clean (-111)-oriented monoclinic HfO2 surface, surface Hf atom (bonded to 6 O, and to N of the adsorbate; 1.4 Å below the adsorbate-free surface's top heavy atom; one of 2 alike) beside intact adsorbed benzotriazole, surface coverage 0.76 nm⁻² | PBEsol ΔSCF on r2SCAN+rVV10 geometries (remark: its lab check passed, but had no case like this; at best metastable, as a reacted form is lower; less sure for a transition metal in a compound) | hafnium 4f7/2 core-electron binding energy shift (ΔCEBE) from the same level in the substrate: 0.11 eV